First-principles data

- ε-dititanium nitride, (100) slab, 12.4 Å film: RPBE (remark: doubtful: it includes the strain energy of another functional's geometry) specific surface energy 2.5 J m-2